Simulation summary

Q: What does r²SCAN give for an O atom (neighbours Ga at 1.87 Å (which has 4 O), Zn at 1.88 Å (4 O), Zn at 1.92 Å (3 O); 2.94 Å from the defect) at an O vacancy (charge +1; the missing O was bonded to 3 In and 1 Zn; nearest metals In at 1.8 Å, Zn at 1.9 Å, In at 2.5 Å, In at 2.6 Å and Ga at 3.5 Å) in amorphous InGaZnO₄ (a-InGaZnO₄) (remark: a learned potential made the glass; this form is never the stable one in HSE06)?
A: The l = 0 component of the spin population in the atom's PAW augmentation sphere is 0.006 electrons and the spin-up minus spin-down p occupancy of the atom's PAW sphere is 0.052 electrons.